Computed values

Formula  Space group  System  Theory  Remark  Result
Cl/Si(100) at a coverage of 1.7 nm⁻² (substrate initially bare with p(2×2) buckled dimers)  -  recoil ejection of Cl from the surface, T = 0 K, cell area A = 1.18 nm², E_recoil = 5.063 eV, outward and ⊥ surface, outermost Cl bound to 1 surface Si, single trajectory  r²SCAN molecular dynamics  -  maximum force opposing ejection of the Cl atom 2.63 eV/Å; outward z-displacement of Cl at max. force 0.60 Å; polar angle of the outgoing velocity as the Cl comes free 19 °; lateral kinetic energy of the Cl atom as it clears the surface 0.06 eV; total kinetic energy of the slab atoms at the moment the Cl comes clear 0.29 eV; largest slab-atom displacement at the moment the ejected Cl comes clear 0.55 Å
H_i in a-In-Ga-Zn-O (In:Ga:Zn = 1:1:2)  -  N = 162 atoms, sample 4, EF − E_CBM = 0, with respect to ½H2  DD-PBE0  a learned potential made the glass; the activation energy is too high, to judge by measurements  sum of the lowest formation energy and the long-range migration barrier, charge +1 0.68 eV
a-SiO2 (4.1 OH/nm²)  -  reaction C2H2N3* + H2O → triazole + OH* at a full inhibitor layer of 1,2,4-triazole (bound by triazole + OH* → C2H2N3* + H2O; 3.4 per nm²), slab cell with a surface area of 1.45 nm²  r²SCAN+rVV10  this method missed its lab check on layers' densities and losses; one patch of a glass that a learned potential made; the slab has a lower form  reaction barrier from the adsorbed state 0.30 eV; energy of the transition state with respect to the separated reactants -0.39 eV; E(adsorbed products) − E(separated reactants) -1.03 eV; ΔEr for non-interacting reactants going to non-interacting products -0.37 eV; E_des of the gaseous product 0.66 eV
amorphous In-Ga-Zn oxide (In:Ga:Zn = 10:1:1)  -  O atom (bonded to 3 In; 2.74 Å from the defect) at an O vacancy holding one H (charge +1; as H on metal; the missing O was bonded to 3 In; nearest metals In at 2.0 Å, In at 2.3 Å, In at 2.4 Å, In at 3.1 Å and In at 3.6 Å)  r2SCAN  not checked against measurements; a learned potential made the glass; without the cell's charged background, about 0.2 eV higher per unit of positive charge; with the core hole its sign may differ  initial-state contribution to the O 1s binding energy shift from the average over O atoms in the defect-free film 0.66 eV; initial-state ΔBE(O 1s) vs. the same atom without the defect 0.14 eV
bare (111) face of copper  -  reaction triazole → C2H2N3* + H* (by C-H scission; triazole = 1,2,4-triazole), slab cell with a surface area of 0.88 nm²  optB88-vdW//r²SCAN+rVV10  not checked against measurements  E(adsorbed products) − E(separated reactants) -0.44 eV
Tc–Au pair (neutral atoms, isolated)  -  lowest electronic state found, unrestricted calculation  scalar-relativistic CCSD(T)  unlike r2SCAN's  Nα − Nβ at R = 1.5 Å 2
CoSi2(111) without adsorbates, its outer trilayer consisting of one Co plane between two Si planes  -  C atom (bonded to F, and to 3 Si of the surface) of intact adsorbed CF, coverage 0.91 × 10¹⁴ cm⁻²  PBEsol ΔSCF on r²SCAN+rVV10 geometries  its lab check passed, but had no case like this; at best metastable, as a reacted form is lower; a bond of the surface opens  Fermi-referenced C 1s XPS binding energy calibrated to a single measured peak 284.86 eV
Zr⁺ + SH⁻ ion-pair channel in electron collisions with gas-phase Zr(SH)  -  -  PBE0-D3(BJ)//ωB97X-D3(BJ)  not checked against measurements; a ground state's spin is unsure; an atom's spin-orbit lowering may be too small; the neutral has a lower form  thermochemical threshold at 0 K 7.99 eV
gas-phase reaction Si(NHEt)(OMe)3 → Si(NH2)(OMe)3 + C2H4  -  -  ωB97M-V//PBE0-D3(BJ)  not checked against measurements  reaction enthalpy at 298 K 67.3 kJ mol⁻¹; reaction Gibbs energy, ΔrG, at T = 298 K and p = 1 bar 18 kJ mol⁻¹; reaction Gibbs energy, ΔrG, at T = 500 K and p = 1 bar -18 kJ mol⁻¹; reaction Gibbs energy, ΔrG, at T = 700 K and p = 1 bar -54 kJ mol⁻¹
a-HfO2 (6.7 OH/nm²)  -  reaction SiMe3(NEt2) → SiMe3* + NEt2* (SiMe3(NEt2) = (diethylamino)trimethylsilane), cell footprint 1.19 nm², gas pressure set to 10 Pa  transition-state theory on ωB97M-V//r²SCAN+rVV10  r2SCAN+rVV10 missed its lab check on sticking probabilities; one patch of a glass that a learned potential made; with estimated vibrations  log10 k_fwd (k_fwd in s⁻¹, adsorbed reactant) at 250 °C -4.3
the reaction Ni(CH2CHCH2)2* → Ni(CH2CHCH2)(CH2CHCH)* + H* on Ni/Si-terminated NiSi(111)  -  -  rev-vdW-DF2  this method missed its lab check  activation energy (Ea) relative to the adsorbed reactant state 1.21 eV; transition-state level on the energy profile, with the gas-phase reactant as zero -1.99 eV
LaRhIn2  Cmcm  DFT-r2SCAN optimised structure, a0 < c0 < b0  HSE06 + Boltzmann transport with a constant mean free path  the same calculation in r2SCAN missed its lab check  initial slope dρ_H/dB of the ordinary Hall resistivity for B ∥ a at 295 K (negative if electron-like) -2.10 ×10⁻¹⁰ m³/C; ordinary Hall coefficient R0 at 295 K in a weak field parallel to b (negative for electron-like carriers) 4.92 ×10⁻¹⁰ m³/C; low-field ordinary RH (295 K, H ∥ c) 1.59 ×10⁻¹⁰ m³/C; 295 K ordinary Hall coeff. (low field, avg. over directions, − for electrons, + for holes) 1.47 ×10⁻¹⁰ m³/C
(0001) surface of ruthenium with every fcc hollow occupied by one hydrogen atom  -  N atom (in C8H25N4Ti, which has no bond to the surface; bonded to 2 C and Ti; one of 3 alike) of reacted Ti(NMe2)4 (turned into C8H25N4Ti (with H from the slab, with no bond to the surface)), coverage 0.99 × 10¹⁴ cm⁻²  r²SCAN on r²SCAN+rVV10 geometries  other products may be lower; the hole is probably overscreened in this small cell; a charge-transfer final state, so the main line may lie higher  Bader charge of N with the core hole (hole charge included) -1.21 e; Bader electrons gained by the adsorbate upon core-hole creation (overestimates the charge transfer) 0.75
amorphous Ta2O5 with 4.7 OH per nm²  -  reaction OH* + aniline → NHPh* + H2O, 1.27 nm² cell, gas at 10 Pa  transition-state theory on ωB97M-V//r²SCAN+rVV10  not checked against measurements; one patch of a glass that a learned potential made; the slab has a lower form  Arrhenius-form activation energy for release of the gaseous product from the surface at 250 °C 0.44 eV; log10 of the first-order rate constant for desorption of the gaseous product in s⁻¹ at 250 °C 11.9
the gas-phase dissociative ionization e⁻ + SiH2BrI → SiHBrI + H⁺ + 2 e⁻  -  -  PBE0-D3(BJ)//ωB97X-D3(BJ)  not checked against measurements  thermochemical threshold at 0 K 17.17 eV
polar orthorhombic (Pca21) HfO2 with In on 6.25% of the cation sites and Ta on 6.25% of the cation sites  -  stress-free, one quasi-random Hf28In2Ta2O64 cell  HSE06  not checked against measurements  calculated energy band gap (counting any defect levels) 5.43 eV
electron-attachment-induced cleavage of vapor-phase TaCl3(NH2) into neutral TaCl2(NH2) and the atomic chlorine anion  -  -  r²SCAN-D4//ωB97X-D3(BJ)  not checked against measurements; a ground state's spin is unsure  thermochemical threshold at 0 K 0.94 eV
layered hexagonal (held flat) AlN with B on 2.08% of the cation sites  -  stress-free, one quasi-random Al47BN48 cell  r2SCAN  the same calculation in HSE06 missed its lab check  calculated energy band gap (counting any defect levels) 3.82 eV
formation of [Mn(OH)(H2O)5]⁺ by H⁺-coupled single-electron reduction of [Mn(OH)2(H2O)4]⁺ in water  -  -  LC-ωPBE-D3(BJ)/SMD//B3LYP-D4 with no outer waters  the same calculation in ωB97M-V/SMD missed its lab check; the method's mean absolute error on like measurements is 0.44 V  standard reduction potential E° versus the standard hydrogen electrode 1.14 V
amorphous InGaZnO4 of low density (5.24 g/cm³)  -  O atom (bonded to 1 In, 1 Ga and 1 Zn; 3.69 Å from the defect) at interstitial H (charge -1; as H on metal; nearest metals In at 1.8 Å, In at 2.9 Å, Zn at 3.3 Å, In at 3.4 Å and Zn at 3.5 Å)  LAK on r²SCAN geometries  such values missed their lab check; a learned potential made the glass; usually not the lowest form at this charge  ¹⁷O quadrupole coupling constant (C_Q) 4.01 MHz
gas-phase reaction TeH(iBu) → Te + isobutane  -  -  ωB97M-V//PBE0-D3(BJ)  not checked against measurements; spin-orbit coupling is treated only roughly  reaction enthalpy at 298 K 62.8 kJ mol⁻¹; reaction Gibbs energy, ΔrG, at T = 298 K and p = 1 bar 31 kJ mol⁻¹; reaction Gibbs energy, ΔrG, at T = 500 K and p = 1 bar 9 kJ mol⁻¹; reaction Gibbs energy, ΔrG, at T = 700 K and p = 1 bar -13 kJ mol⁻¹
a-ZrO2 on a-Al2O3  -  Al atom (bonded to 5 O at 1.83 to 1.95 Å; 1.6 Å from the defect's centre; 0.1 Å into the amorphous ZrO2 from the interface) at an O vacancy (charge +2; 1.7 Å into the amorphous ZrO2 from the interface) in a stack  PBEsol ΔSCF on HSE06 geometries  atoms' shifts narrowly missed their lab check; one small model of the interface; includes a wider rearrangement of the stack; the frozen core made Al's shifts 12% off in test molecules  change in the same atom's Al 2p binding energy on introducing the defect 0.21 eV; initial-state contribution to the Al 2p core-level shift relative to the same atom without the defect 0.20 eV; final-state term of ΔEB(Al 2p) relative to the same atom in the defect-free model 0.01 eV
SrAl2Si2  P-3m1  relaxed using the r2SCAN functional  LAK + Boltzmann transport with a constant mean free path  the same calculation in r2SCAN missed its lab check; its Fermi surface is small, so slight doping could change this greatly; the mean Hall coefficient's sign depends on the scattering that is assumed; so anisotropic that a polycrystal's value can lie far from the mean  initial slope dρ_H/dB of the ordinary Hall resistivity for B ∥ a at 295 K (negative if electron-like) -44.0 ×10⁻¹⁰ m³/C; low-field ordinary RH (295 K, H ∥ c) -6.96 ×10⁻¹⁰ m³/C; 295 K ordinary Hall coeff. (low field, avg. over directions, − for electrons, + for holes) -31.7 ×10⁻¹⁰ m³/C
MoOF2_ads on molybdenum (321)  -  -  RPBE//rev-vdW-DF2  the same calculation in rev-vdW-DF2 missed its lab check; some starts fell apart, so it may be short-lived  energy of adsorption (negative = exothermic) -3.95 eV; energy of formation from Mo(s), HF(g), H2O(g) and H2(g) -3.06 eV
tetragonal ZrO2  -  S at the O position (S_O), optimal growth conditions for doping, S at -1.92 eV and O at -4.68 eV on a chemical-potential scale where the pure elements are 0  r²SCAN with HSE06 band edges  an unsure finite-size correction; not checked against measurements  defect formation energy ΔHD,q (q = +6, EF = EV) -12.15 eV
a-Al2O3 (7.2 OH/nm²)  -  reaction [C4H12NSi]* + Ru(tmm)(CO)3 → [C4H12NSi]Ru(tmm)(CO)2* + CO (Ru(tmm)(CO)3 = tricarbonyl(trimethylenemethane)ruthenium) at a full inhibitor layer of bis(dimethylamino)dimethylsilane (bound by SiMe2(NMe2)2 + H* → SiC4H12N* + C2H7N; 1.8 per nm²), cell footprint 1.11 nm², gas pressure set to 10 Pa  transition-state theory on ωB97M-V//r²SCAN+rVV10  not checked against measurements; an unconfirmed saddle; one patch of a glass that a learned potential made; the slab has a lower form; with estimated vibrations  log10 of the site-normalised net rate (s⁻¹) at 150 °C, parallel reactions not considered -18.2; log10 of the site-normalised net rate (s⁻¹) at 250 °C, parallel reactions not considered -15.0; log10 of the site-normalised net rate (s⁻¹) at 350 °C, parallel reactions not considered -12.9
MgCp2 adsorbed on Si0.5Ge0.5(100)-(2×1), with one Cl on each dimer atom  -  coverage 0.82 per nm², reacted: MgC10H10Cl (with Cl from the surface, on Cl and Si), 3 Mg-C and 1 C-H bonds opened and 1 C-H bond formed  HSE06-D3//r²SCAN+rVV10  not checked against measurements; one random arrangement of the alloy; other products may be lower  energy of reactive adsorption from the gas phase, negative for exothermic adsorption -0.69 eV
splitting of SiH3SiH2SiH2* into SiH2SiH2* + SiH3* on the mixed cobalt/silicon-terminated CoSi(100) surface  -  -  r²SCAN+rVV10//rev-vdW-DF2  the same calculation in rev-vdW-DF2 missed its lab check; an adsorbate has partly split; the slab's lower magnetic state isn't used  activation energy (Ea) relative to the adsorbed reactant state 0.47 eV
Mg_i in amorphous Al2O3  -  charge state 0, averaged over the lowest-energy site in each cell  r2SCAN  a learned potential made the glass; charge or spin leaves the guest in some cells  Bader partial charge of magnesium 1.75 e; total magnetic moment 0 μ_B
gas-phase reaction ZrCl3(OiPr) → ZrHCl3 + Me2CO  -  -  CCSD(T)//PBE0-D3(BJ)  not checked against measurements  reaction enthalpy at 298 K 263.9 kJ mol⁻¹
monoclinic Ga2O3  -  interstitial H adjacent to Si at the Ga position (H_i–Si_Ga), charge 0, at a 4-fold site of Ga, C1 symmetry, local vibrational mode: the 4th highest of 5, mainly a stretch of O-Si  r2SCAN  its lab check passed, but had no case like this; may lie within the host's longitudinal optical band  harmonic wavenumber 843 1/cm; harmonic wavenumber for ²⁸Si → ³⁰Si isotopic substitution at the Si atom of the defect 836 1/cm; ω_harm (¹⁶O→¹⁸O, one O at 1.70 Å from defect Si) 826 1/cm
Si(CH3)3_ads on tungsten (110)  -  -  optB88-vdW//rev-vdW-DF2  the same calculation in rev-vdW-DF2 missed its lab check  reaction energy to form it from the gases CH4, SiH4 and H2 -0.43 eV